crystal & space group & theory & result \\
\hline
orthorhombic Y₂LuHf₃Ir₆ & Immm & rVV10+SOC & DOS near EF (about ±0.4 eV) 0.663 states/eV per atom \\
orthorhombic InGa₃AsPSb₂ & I2₁2₁2₁ & HSE12s & computed VBM–CBM gap 0.7 eV \\